Calculated properties

[Co(H2O)6]²⁺(aq) ⇌ [Co(OH)(H2O)5]⁺(aq) + H⁺(aq) by ωB97M-V/C-PCM//B3LYP-D4 with no outer waters and a literature proton hydration energy (remark: the same calculation in ωB97M-V/SMD missed its lab check) -> −log Ka at 25 °C 6.7
the reaction MoF6(g) + 7/6 Si3H8(g) → MoSi2(s) + 3/2 SiF4(g) + 14/3 H2(g) by optB88-vdW//rev-vdW-DF2 (remark: this method missed its lab check, putting depositions too far uphill) -> reaction energy without zero-point or thermal corrections -7.77 eV, ΔrG at 200 °C, pi = 1 bar for every gas -9.70 eV, ΔrG at 300 °C, pi = 1 bar for every gas -10.07 eV, ΔrG at 400 °C, pi = 1 bar for every gas -10.44 eV
the gas-phase abstraction Cu(iPr-amd) + CH3 → Cu(CH3CH(CH2)NC(CH3)NCH(CH3)CH3) + CH4, iPr-amd: N,N'-diisopropylacetamidinate by r2SCAN-D4//ωB97X-D3(BJ) (remark: the same calculation in ωB97M-V missed its lab check on transition metals' reaction enthalpies) -> heat of reaction ΔH at 298 K -76.3 kJ/mol
amorphous Al2O3 on amorphous InGaZnO4, O atom (bonded to 3 Al at 1.81 to 1.98 Å; 4.8 Å from the defect's centre; 1.0 Å into the amorphous Al2O3 from the interface) at an O vacancy (charge 0; 2.0 Å into the amorphous Al2O3 from the interface) in a stack by PBEsol ΔSCF on HSE06 geometries (remark: atoms' shifts narrowly missed their lab check; one small model of the interface; includes a wider rearrangement of the stack; the band offset between the layers probably has the wrong sign) -> ΔBE(O 1s) vs. the interior mean of defect-free amorphous InGaZnO4 1.04 eV, O 1s ΔBE (initial-state part, ref. mean BE inside a-InGaZnO4 without the defect) -0.07 eV, core-hole relaxation contribution to the O 1s chemical shift vs. the defect-free a-InGaZnO4 interior average 1.11 eV